DFT results

compound, case, method, remark, "saturation uptake per unit area, until sites run out or further molecules gain over 1.5 eV less than the first [molecules per nm²]"
F-terminated amorphous SiO₂ (4.1 F nm⁻²), "inhibitor layer of (dimethylamino)trimethylsilane (bound by SiMe3(NMe2) → SiC3H9* + C2H6N*, opening a bond of the surface), surface cell area 1.45 nm²", r2SCAN+rVV10, this method missed its lab check on layers' densities and losses; one more molecule would fit; one patch of a glass that a learned potential made; sensitive to the site; the slab has a lower form; this layer may not form, 0.7